First-principles data

We ran PET-OMat-S (machine-learned potential) on L12 MnPt3 ((110) biaxial strain, ε = -1.6%) and found that its strain-induced change in total energy is 7.780 meV per atom and its half-trace of the in-plane stress tensor (compression negative) is -5.286 GPa. We ran DFT (PBEsol) on rhombohedral indium gallium aluminum nitride In3GaAlN5 [No. 160] ((10-10) biaxial strain, ε = -1.5%) and found that its strain-induced change in total energy is 5.458 meV per atom and its half-trace of the in-plane stress tensor (compression negative) is -4.323 GPa.